DFT results

| Compound | System | Method | Remark | Result |
|---|---|---|---|---|
| Σ97 (5 5 12)[1-10] symmetric tilt grain boundary in bcc Ta | - | r2SCAN + Landauer transport | this method missed its lab check; may depend on the cell's size | resistance–area product (RA) 0.650 fΩ m²; mean electron reflection probability 53.0 %; ballistic Landauer conductance per unit area 0.8150 ×10¹⁵ S/m² |
| the (41-52) twin boundary in WC-type TaN | - | PBEsol + Landauer transport | the same calculation in r2SCAN missed its lab check on pure metals' clean boundaries; a lower structure may exist; sensitive to the cell, as the crystal has few channels | resistance–area product (RA) 60.9 fΩ m²; mean electron reflection probability 72.8 %; ballistic Landauer conductance per unit area 0.01195 ×10¹⁵ S/m² |
| CsCl-type IrAl(110) / 4 atomic planes of rock-salt TiN(001) / CsCl-type IrAl(110) junction | stacking sequence from the bottom, 7:10:7 surface-cell match, coherency strain at most 0.6%, relative azimuthal rotation of close-packed rows between neighbours 9° then 9° | PBEsol + Landauer transport | the same calculation in r2SCAN missed its lab check on sharp joins of pure metals; an idealized interface | resistance–area product (RA) 11.3 fΩ m²; mean electron reflection probability 78.3 %; ballistic Landauer conductance per unit area 0.06936 ×10¹⁵ S/m² |
| the Σ9 (221) twin boundary in B20 CoSi | - | r2SCAN + Landauer transport | this method missed its lab check on pure metals' clean boundaries; sensitive to the cell, as the crystal has few channels; may not be converged | resistance–area product (RA) 43.7 fΩ m²; mean electron reflection probability 74.5 %; ballistic Landauer conductance per unit area 0.01705 ×10¹⁵ S/m² |
| the a fault with a vector of about [0.65 -0.62 0.57], which began as the antiphase boundary on (2 3 1) with displacement vector 1/2[1 -1 1] in CsCl-type OsAl | - | PBEsol + spin-orbit coupling + Landauer transport | the same calculation in r2SCAN missed its lab check on pure metals' clean boundaries; it slid to another displacement vector as it relaxed | resistance–area product (RA) 1.39 fΩ m²; mean electron reflection probability 63.4 %; ballistic Landauer conductance per unit area 0.4564 ×10¹⁵ S/m² |
| the asymmetric 37° grain boundary (-3 1 5)/(7 -3 -8) in L10 TiAl | - | r2SCAN + Landauer transport | this method missed its lab check on pure metals' clean boundaries; without spin, though a magnetic state lies lower; its magnetic state is unsure | resistance–area product (RA) 1.70 fΩ m²; ⟨R⟩ for electrons impinging from the (-3 1 5) grain 57.8 %; ⟨R⟩ for electrons impinging from the (7 -3 -8) grain 59.3 %; ballistic Landauer conductance per unit area 0.3440 ×10¹⁵ S/m² |
| (32-53) twin boundary in WC | - | PBEsol + spin-orbit coupling + Landauer transport | the same calculation in r2SCAN missed its lab check on pure metals' clean boundaries | resistance–area product (RA) 6.10 fΩ m²; mean electron reflection probability 62.9 %; ballistic Landauer conductance per unit area 0.1032 ×10¹⁵ S/m² |
| C40 VSi2(0001) / 4 atomic planes of hcp Ru(0001) / C40 VSi2(0001) junction | stacking listed from the bottom, 1:3:1 coincidence supercell, up to 2.2% strain, close-packed rows aligned | LAK + Landauer transport | the same calculation in r2SCAN missed its lab check on sharp joins of pure metals; an idealized interface | resistance–area product (RA) 4.21 fΩ m²; ballistic Landauer conductance per unit area 0.1441 ×10¹⁵ S/m² |